DFT results

r2SCAN gives TaN (WC-type), (10-12) twin boundary, Si on Ta site (solute swapped for a Ta atom 1.1 Å from the plane of the boundary, one per 0.69 nm² of boundary area) (remark: not checked against measurements) a solute segregation energy, referenced to a substitutional site in bulk TaN (negative values favour segregation) of -0.34 eV.